baddeleyite-type HfO2, Te(O), 3-fold Hf-coordinated O site, mean distance 2.08 Å, total magnetic moment 0 μB for q = 0 and 1 μB for q = -1
functional: HSE06 hybrid DFT
remark: the host also self-traps holes; such values missed their lab check
photoluminescence linewidth at 0 K for recombination of a valence-band hole with the defect in charge state -1: 0.49 eV